Crystal	Space group	Method	Remark	Enthalpy of mixing ΔH_mix from the Pmm2 end members Nb₄Zn₃Al₆Si₃ and Nb₄Ag₃Al₆Si₃ [meV/atom]
orthorhombic Nb₄ZnAg₂Al₆Si₃	Pmm2	GGA-PBE	doubtful: the cell and its end members may not have kept one structure	-23.08